[r2SCAN on HSE06 geometries] c-BN, nitrogen–boron divacancy, charge +2, spin 1, about C3v symmetry, nucleus: B with 4 N at 1.53 to 1.58 Å, 1.53 Å from the atom with the most spin, mean of 3 alike (remark: in a test radical the isotropic part was over 25% off the all-electron value): ¹¹B Fermi contact term A_iso = -9.51 MHz, A_dip(¹¹B) (A∥ = A_iso + 2A_dip) = 1.06 MHz
[r2SCAN on HSE06 geometries] alpha-quartz SiO2, complex formed by a substitutional Mg impurity at the Si site and a substitutional B impurity at the Si site, charge -2, spin 1/2, about C1 symmetry, nucleus: B with 4 O at 1.44 to 1.47 Å, part of the defect, 1.47 Å from the atom with the most spin (remark: in a test radical the isotropic part was over 25% off the all-electron value): ¹¹B Fermi contact term A_iso = -23.3 MHz, A_dip(¹¹B) (A∥ = A_iso + 2A_dip) = 3.62 MHz
[HSE06 hybrid DFT] sinoite (Si2N2O), complex formed by the N vacancy and a substitutional B impurity at the Si site, charge -1, spin 1/2, about C1 symmetry, nucleus: B with 1 O at 1.42 Å and 2 N at 1.50 to 1.54 Å, part of the defect and with the most spin (remark: this charge is never the stable one; in a test radical the isotropic part was over 25% off the all-electron value): ¹¹B Fermi contact term A_iso = 75.7 MHz, A_dip(¹¹B) (A∥ = A_iso + 2A_dip) = 15.8 MHz
[DD-PBE0 on HSE06 geometries] β-Si3N4, complex formed by a substitutional B impurity at the Si site and a substitutional B impurity at the Si site, charge -1, spin 1/2, about Cs symmetry, nucleus: B with 4 N at 1.59 to 1.71 Å, part of the defect, 1.71 Å from the atom with the most spin: ¹¹B Fermi contact term A_iso = -18.1 MHz, A_dip(¹¹B) (A∥ = A_iso + 2A_dip) = 1.94 MHz, ¹¹B quadrupolar coupling constant C_Q = 0.63 MHz, Voronoi atomic spin population ρ = -0.011 electrons
[DD-PBE0 on HSE06 geometries] c-Si, complex formed by a Fe interstitial and a B substitutional, charge +1, spin 2, about Cs symmetry, nucleus: B with 4 Si at 2.10 to 2.17 Å and 1 Fe at 2.17 Å, part of the defect, 2.17 Å from the atom with the most spin: ¹¹B Fermi contact term A_iso = -4.13 MHz, A_dip(¹¹B) (A∥ = A_iso + 2A_dip) = 0.49 MHz, ¹¹B quadrupolar coupling constant C_Q = -0.60 MHz, Voronoi atomic spin population ρ = 0.080 electrons
[DD-PBE0 on HSE06 geometries] 4H-SiC [P63mc, hexagonal], complex formed by a substitutional O impurity at the C site and a substitutional B impurity at the C site, 4H polytype, charge 0, spin 1/2, on the hexagonal site of C and the quasi-cubic site of C, about Cs symmetry, nucleus: B with 4 Si at 1.89 to 1.96 Å, part of the defect, 3.16 Å from the atom with the most spin: ¹¹B Fermi contact term A_iso = -1.32 MHz, A_dip(¹¹B) (A∥ = A_iso + 2A_dip) = 0.67 MHz, ¹¹B quadrupolar coupling constant C_Q = 0.47 MHz, Voronoi atomic spin population ρ = 0.005 electrons
[HSE06 hybrid DFT] wurtzite GaN [P63mc], B on Ga's site, charge +1, spin 1/2, about C3v symmetry, nucleus: B with 3 N at 1.53 Å, part of the defect, 2.75 Å from the atom with the most spin (remark: in a test radical the isotropic part was over 25% off the all-electron value): ¹¹B Fermi contact term A_iso = -0.30 MHz, A_dip(¹¹B) (A∥ = A_iso + 2A_dip) = 0.67 MHz